Simulation summary

optB88-vdW//r²SCAN+rVV10 run on amorphous WO3 with 4.1 OH per nm² (a model of tungsten's native oxide), reaction O-H* + Ru(tmm)(CO)3 → O-Ru(CO)3(tmm·H)* (Ru(tmm)(CO)3 = tricarbonyl(trimethylenemethane)ruthenium) at a full inhibitor layer of acetic acid (bound by AcOH + OH* → C2H3O2* + H2O; 3.4 per nm²), 1.46 nm² cell (remark: not checked against measurements; one patch of a glass that a learned potential made) finished: reaction energy (from the separated reactants to the adsorbed products) = 0.12 eV
rev-vdW-DF2 on r²SCAN+rVV10 geometries run on Si₃₀B₈O₇₂ model of borosilicate glass with four B for every 15 Si, reaction Si-O + HF → Si-F + H-O of one molecule with one Si-O bond, for one representative 1.63 Å Si–O bond, attacked Si coordinated by 4 O, leaving O by 2 Si, Si–O–Si angle 124° (remark: the same calculation in r2SCAN+rVV10 missed its lab check on reaction energies; the glass is a bond-switching model) finished: reaction energy (from the free gas and the empty glass, negative if favourable) = -0.01 eV